According to MACE-MPA-0 (machine-learned potential), the (101) B11 TiAg surface (No. 129) (13.5 Å thick film) has a γ_surf of 1.48 J/m2.